DFT results

a single adatom of W on Ru(0001) with one quarter of its top-layer sites taken by Ir was studied in transition-state theory on RPBE with r²SCAN+rVV10's prefactor (remark: not checked against measurements; the added element's arrangement is assumed), where its rate per path of hopping in the easiest direction (25 °C) equals 6.4 s⁻¹, its rate per path of hopping in the easiest direction (100 °C) equals 1400 s⁻¹, its rate per path of hopping in the easiest direction (250 °C) equals 620000 s⁻¹ and its rate per path of hopping in the easiest direction (400 °C) equals 1.8e+07 s⁻¹.